According to transition-state theory on optB88-vdW//r²SCAN+rVV10, the reaction [S]* + Hf(OtBu)4 → OtBu* + [S]Hf(OtBu)3* (Hf(OtBu)4 = tetrakis(tert-butoxo)hafnium) at a full inhibitor layer of butanethiol (bound by BuSH → C4H9* + S* + ½ H2; 2.7 per nm²) on clean W(110) surface (cell footprint 1.48 nm², gas pressure set to 10 Pa) (remark: not checked against measurements; with estimated vibrations) has a log10 of the surface reaction rate constant relative to the adsorbed state, k in s⁻¹, T = 250 °C of -13.4.

At the transition-state theory on rev-vdW-DF2//r²SCAN+rVV10 level, the reaction N-H* + RuCpEt(CO)2 → N-RuEt(CO)2* + CpH (RuCpEt(CO)2 = dicarbonyl(cyclopentadienyl)(ethyl)ruthenium) at a full inhibitor layer of acetylacetone (enol) (bound by Hacac + NH2* → C5H7O2* + NH3; 3.4 per nm²) on a-Si3N4 with an areal density of 4.3 per nm² for NH2 and 4.3 per nm² for NH (cell footprint 1.16 nm², gas pressure set to 10 Pa) (remark: not checked against measurements; from a constrained structure, not a true saddle; its edge-sharing tetrahedra may be unusually reactive; one patch of a glass that a learned potential made; the slab has a lower form; with estimated vibrations) shows a log10 of the surface reaction rate constant relative to the adsorbed state, k in s⁻¹, T = 250 °C of -41.3.

At the transition-state theory on optB88-vdW//r²SCAN+rVV10 level, the reaction O-H* + MoOF4 → O-MoF4(OH)* on TiN(111) terminated by a full O overlayer where the next N plane would sit, with one H per three O (cell footprint 0.93 nm², gas pressure set to 10 Pa) (remark: r2SCAN+rVV10 missed its lab check on sticking probabilities; crowded by its periodic images; the adsorbed molecule is an ion) shows a log10 of the surface reaction rate constant relative to the adsorbed state, k in s⁻¹, T = 250 °C of 9.3.

At the transition-state theory on ωB97M-V//r²SCAN+rVV10 level, the reaction Ru(tmm)(CO)3 → Ru(tmm)(CO)2* + CO (Ru(tmm)(CO)3 = tricarbonyl(trimethylenemethane)ruthenium) at a full inhibitor layer of acetylacetone (enol) (bound by Hacac + OH* → C5H7O2* + H2O; 3.3 per nm²), less one molecule per cell, on amorphous HfO2 with 6.7 OH per 100 Å² of surface (cell footprint 1.19 nm², gas pressure set to 10 Pa) (remark: not checked against measurements; from a constrained structure, not a true saddle; one patch of a glass that a learned potential made; with estimated vibrations) shows a log10 of the surface reaction rate constant relative to the adsorbed state, k in s⁻¹, T = 250 °C of -9.0.

According to transition-state theory on optB88-vdW//r²SCAN+rVV10, the reaction O-[C4H12NSi]* + Hf(NEtMe)4 → O-Hf(NEtMe)3* + [C4H12NSi]NEtMe (Hf(NEtMe)4 = tetrakis(ethylmethylamido)hafnium) at a full inhibitor layer of bis(dimethylamino)dimethylsilane (bound by SiMe2(NMe2)2 + H* → SiC4H12N* + C2H7N; 2.1 per nm²) on amorphous SiO2 with 4.1 OH per 100 Å² of surface (cell footprint 1.45 nm², gas pressure set to 10 Pa) (remark: not checked against measurements; an unconfirmed saddle; one patch of a glass that a learned potential made; the slab has a lower form; with estimated vibrations) has a log10 of the surface reaction rate constant relative to the adsorbed state, k in s⁻¹, T = 250 °C of -14.0.

At the transition-state theory on rev-vdW-DF2//r²SCAN+rVV10 level, the reaction HfCp(OMe)3 → Hf(C5H5)(OMe)2* + OMe* (HfCp(OMe)3 = (cyclopentadienyl)trimethoxohafnium) on amorphous TiO2 with 4.1 OH per 100 Å² of surface (cell footprint 1.46 nm², gas pressure set to 10 Pa) (remark: this method missed its lab check on sticking probabilities; one patch of a glass that a learned potential made; the saddle may be that of another motion; with estimated vibrations) shows a log10 of the surface reaction rate constant relative to the adsorbed state, k in s⁻¹, T = 250 °C of 8.7.

At the transition-state theory on optB88-vdW//r²SCAN+rVV10 level, the reaction AcOH → C2H3O2* + H* (by C-H scission; AcOH = acetic acid) on clean Cu(111) surface (cell footprint 0.88 nm², gas pressure set to 10 Pa) (remark: r2SCAN+rVV10 missed its lab check on sticking probabilities; with estimated vibrations) shows a log10 of the surface reaction rate constant relative to the adsorbed state, k in s⁻¹, T = 250 °C of 0.8.

At the transition-state theory on optB88-vdW//r²SCAN+rVV10 level, the reaction Ru(tmm)(CO)3 → Ru(tmm)(CO)2* + CO* (Ru(tmm)(CO)3 = tricarbonyl(trimethylenemethane)ruthenium) at a full inhibitor layer of trimethoxy(propyl)silane (bound by Si(nPr)(OMe)3 → SiC5H13O2* + CH2O* + ½ H2; 2.0 per nm²) on clean Mo(110) surface (cell footprint 1.54 nm², gas pressure set to 10 Pa) (remark: not checked against measurements; from a constrained structure, not a true saddle; the inhibitors move aside, over an unknown barrier; the top may be a constrained point on the way into the layer; with estimated vibrations) shows a log10 of the surface reaction rate constant relative to the adsorbed state, k in s⁻¹, T = 250 °C of 0.9.

At the transition-state theory on optB88-vdW//r²SCAN+rVV10 level, the reaction Hf(NMe2)4 → Hf(NMe2)3* + NMe2* (Hf(NMe2)4 = tetrakis(dimethylamido)hafnium) at a full inhibitor layer of butylphosphonic acid (bound by BuPO3H2 → PC4H10O3* + ½ H2; 5.7 per nm²), less one molecule per cell, on clean Ru(0001) surface (cell footprint 1.57 nm², gas pressure set to 10 Pa) (remark: not checked against measurements; a surface atom is drawn up, over an unknown barrier; from a constrained structure, not a true saddle; the reference layer relaxed to a lower form; with estimated vibrations) shows a log10 of the surface reaction rate constant relative to the adsorbed state, k in s⁻¹, T = 250 °C of -51.9.

According to transition-state theory on rev-vdW-DF2//r²SCAN+rVV10, the reaction [C2H3O2]* + Hf(NMe2)4 → NMe2* + [C2H3O2]Hf(NMe2)3* (Hf(NMe2)4 = tetrakis(dimethylamido)hafnium) at a full inhibitor layer of acetic acid (bound by AcOH + OH* → C2H3O2* + H2O; 4.5 per nm²), less one molecule per cell, on hydroxylated m-ZrO2(-111) with 4.5 bridging OH/nm² (cell footprint 1.33 nm², gas pressure set to 10 Pa) (remark: not checked against measurements; an unconfirmed saddle; with estimated vibrations) has a log10 of the surface reaction rate constant relative to the adsorbed state, k in s⁻¹, T = 250 °C of 0.6.

At the transition-state theory on rev-vdW-DF2//r²SCAN+rVV10 level, the reaction [C5H14NSi]* + CoCp2 → C5H5* + [C5H14NSi]Co(C5H5)* (CoCp2 = bis(cyclopentadienyl)cobalt) at a full inhibitor layer of (dimethylamino)trimethylsilane (bound by SiMe3(NMe2) → SiC5H14N* + ½ H2; 2.0 per nm²) on clean Co(0001) surface (cell footprint 1.47 nm², gas pressure set to 10 Pa) (remark: not checked against measurements; from a constrained structure, not a true saddle; its electronic state is in doubt; with estimated vibrations) shows a log10 of the surface reaction rate constant relative to the adsorbed state, k in s⁻¹, T = 250 °C of -14.3.

At the transition-state theory on HSE06-D3(BJ)//r²SCAN+rVV10 level, the reaction [C5H7O2]* + Ru(EtCp)2 → EtCp* + [C5H7O2]Ru(EtCp)* (Ru(EtCp)2 = bis(ethylcyclopentadienyl)ruthenium) at a full inhibitor layer of acetylacetone (enol) (bound by Hacac + OH* → C5H7O2* + H2O; 3.6 per nm²), less one molecule per cell, on amorphous Al2O3 with 7.2 OH per nm² (1.11 nm² cell, gas at 10 Pa) (remark: not checked against measurements; from a constrained structure, not a true saddle; one patch of a glass that a learned potential made; the slab has a lower form; with estimated vibrations) shows a log10 of the surface reaction rate constant relative to the adsorbed state, k in s⁻¹, T = 250 °C of -50.1.

At the transition-state theory on rev-vdW-DF2//r²SCAN+rVV10 level, the reaction AcOH → OAc* + H* (by O-H scission; AcOH = acetic acid) on amorphous RuO2 film on Ru(0001) bearing 3.8 OH/nm² (model of the native oxide on Ru) (cell footprint 1.57 nm², gas pressure set to 10 Pa) (remark: this method missed its lab check on sticking probabilities; a lower path may exist; its electronic state is in doubt; one patch of a glass that a learned potential made; the saddle may be that of another motion; with estimated vibrations) shows a log10 of the surface reaction rate constant relative to the adsorbed state, k in s⁻¹, T = 250 °C of 8.0.

At the transition-state theory on optB88-vdW//r²SCAN+rVV10 level, the reaction O-H* + Ru(cymene)(chd) → O-Ru(chd)(cymene·H)* (Ru(cymene)(chd) = (1,3-cyclohexadiene)(p-cymene)ruthenium) on Cu2O(100) with 5.6 bridging OH/nm² (model of native copper oxide) (cell footprint 1.43 nm², gas pressure set to 10 Pa) (remark: r2SCAN+rVV10 missed its lab check on sticking probabilities; a lower path may exist; crowded by its periodic images; with estimated vibrations) shows a log10 of the surface reaction rate constant relative to the adsorbed state, k in s⁻¹, T = 250 °C of -5.7.

According to transition-state theory on ωB97M-V//r²SCAN+rVV10, the reaction Si-H* + Hf(NEtMe)4 → Si-NEtMe* + HfH(NEtMe)3 (Hf(NEtMe)4 = tetrakis(ethylmethylamido)hafnium) on dimerized Si(100)-(2×1) surface saturated with one H atom per dimer atom (cell footprint 1.18 nm², gas pressure set to 10 Pa) (remark: r2SCAN+rVV10 missed its lab check on sticking probabilities; a higher saddle may lie on the way; an unconfirmed saddle; crowded by its periodic images; from a constrained structure, not a true saddle; with estimated vibrations) has a log10 of the surface reaction rate constant relative to the adsorbed state, k in s⁻¹, T = 250 °C of 0.6.

According to transition-state theory on optB88-vdW//r²SCAN+rVV10, the reaction N-H* + MoOCl4 → N-MoOCl3* + HCl on amorphous Si2N2O (1.7 NH2/nm², 3.4 OH/nm², 3.4 NH/nm²) (cell footprint 1.18 nm², gas pressure set to 10 Pa) (remark: r2SCAN+rVV10 missed its lab check on sticking probabilities; a lower path may exist; its edge-sharing tetrahedra may be unusually reactive; one patch of a glass that a learned potential made; other bonds change too; the slab has a lower form; with estimated vibrations) has a log10 of the surface reaction rate constant relative to the adsorbed state, k in s⁻¹, T = 250 °C of 3.6.